Simulation summary

Within r2SCAN, an O atom (neighbours Ga at 1.87 Å (which has 5 O), In at 2.15 Å (6 O), Ga at 2.17 Å (5 O), In at 2.23 Å (5 O); 2.48 Å from the defect) at interstitial H (charge -1; as H on metal; nearest metals In at 1.8 Å, In at 2.0 Å, Ga at 2.7 Å, Ga at 2.9 Å and Ga at 3.0 Å) in a-InGaO (In:Ga = 1:2) (remark: such values missed their lab check; a learned potential made the glass; usually not the lowest form at this charge) is found to have a quadrupole coupling C_Q of ¹⁷O of -2.47 MHz and a field-gradient asymmetry η of 0.40.

An O atom (bonded to 3 Ga; 3.45 Å from the defect) at an O vacancy holding one H (charge -1; as H on metal; the missing O was bonded to 3 Ga; nearest metals Ga at 1.7 Å, Ga at 1.8 Å, Ga at 2.2 Å, In at 3.2 Å and Ga at 3.4 Å) in amorphous In-Ga oxide (In:Ga = 1:5) was studied in HSE06 on r2SCAN geometries (remark: such values missed their lab check; a learned potential made the glass; metals trap two of the electrons, and in HSE06 such forms are almost never as stable as charge +1), where its quadrupole coupling C_Q of ¹⁷O equals 6.12 MHz.